Computed values

[HSE06] monoclinic SrMg6La5 (space group C2/m, No. 12), Vac_La^0 center (site 2 of 3), 24-atom simulation cell: electronic density of states near the Fermi level (within about 0.4 eV) = 0.948 states/eV per atom
[optB88-vdW] tetragonal YPdAuAg (space group I-4m2, No. 119): electronic density of states near the Fermi level (within about 0.4 eV) = 0.444 states/eV per atom
[HSEsol] tetragonal UCoGa5 (space group P4/mmm, No. 123): electronic density of states near the Fermi level (within about 0.4 eV) = 0.396 states/eV per atom
[PBEsol] hexagonal Zr4SnPN2 (space group P-6m2, No. 187), Vac_Sn^0 center, 32-atom simulation cell: electronic density of states near the Fermi level (within about 0.4 eV) = 0.402 states/eV per atom